First-principles data

the aqueous cleavage of the Si-N bond of Si(OH)2-NH in the ring Si(OH)2NH(SiH2NH)3 (a cluster model of silicon nitride) by water (3 further explicit waters, in pure water, associative path) was studied in LC-ωPBE-D3(BJ)/SMD//B3LYP-D4 (remark: this method missed its lab check; a lower path may exist; ωB97M-V's Si-N barriers are far below those from measured etch rates), where its Gibbs free energy barrier at 25 °C (largest rise from the reactants or any preceding minimum) equals 82.5 kJ mol⁻¹ and its common logarithm of the transition-state theory (TST) rate per bond per second in pure water at 25 °C equals -1.7.

Within RPBE//r2SCAN+rVV10, the reaction H(g) + H* → H2(g) (abstraction by a radical) at a surface Si atom on H-covered Si(001)-2×1, strained by −3.0% in its plane (2.22 nm² cell) (remark: r2SCAN+rVV10 missed its lab check on barriers; no saddle was found) is found to have an energetic span of the reaction path, desorption included (largest rise from any state to a later one) of 0.00 eV.